Calculations on a Zn atom (bonded to 4 O; 3.27 Å from the defect) at interstitial H (charge -1; as H on metal; nearest metals Zn at 1.7 Å, Zn at 1.8 Å, Zn at 2.6 Å, Zn at 3.3 Å and Zn at 3.3 Å) in a-GaZnO (Ga:Zn = 1:5) with HSE06 on r2SCAN geometries (remark: such values missed their lab check; a learned potential made the glass; usually not the lowest form at this charge; the sign means little, as η is near 1) yield a ⁶⁷Zn C_Q of -27.1 MHz. Calculations on a Zn atom (bonded to 4 O; 3.78 Å from the defect) at interstitial H (charge -1; as a hydroxyl; nearest metals Ga at 2.4 Å, In at 2.6 Å, Ga at 2.7 Å, Zn at 2.8 Å and In at 3.3 Å) in non-crystalline InGaZnO4 with LAK on r2SCAN geometries (remark: such values missed their lab check; a learned potential made the glass; it may ionize in a larger cell; metals trap two of the electrons, and in HSE06 such forms are almost never as stable as charge +1) yield a ⁶⁷Zn C_Q of 29.2 MHz.